DFT results

At the mTASK level, a nanosheet of monoclinic WMoSTe3 (P2_1/m, No. 11) (2 layers) shows an electron affinity (EA) of 3.09 eV. According to r2SCAN, tetragonal UCuSb2 (1 0 0) (P4/nmm, No. 129) (6.4 Å film) has a mean density of states in a window of roughly ±0.2 eV centred on EF of 0.675 states/eV per atom, a DOS spin polarization near EF of 55.54 % and a maximum spin magnetic moment on a single atom of 2.611 μB. At the r2SCAN level, Hg replacing Ag (10-fold site) in monoclinic SrAgO2 (C2/m, No. 12) (1 in 6) shows a computed widest band gap in the vicinity of the Fermi level of 0.545 eV and a computed gap between the highest occupied and lowest unoccupied levels of 0.000 eV. According to r2SCAN, Na substituting for Pt in PtS (P42/mmc) (1 in 16) has a substitutional energy of 0.13 eV.